Calculated properties

| Crystal | Theory | Length of the new tin–sulfur bond in the first reaction product [Å] | Mayer bond order of the new Sn-S bond in the first product | Hirshfeld stockholder charge on the first product's tin atom [e] | H-Cl distance (new bond, second product) [Å] | Mayer bond order between the newly bonded H and Cl atoms in the second product |
|---|---|---|---|---|---|---|
| gas-phase reaction SnCl2 + CH3SH → Sn(CH3S)Cl + HCl | ωB97X-D3(BJ) | 2.38 | 1.17 | 0.38 | 1.28 | 0.99 |